WC run on YLuO3 (R-3c) finished: theoretical minimum direct band gap = 2.991 eV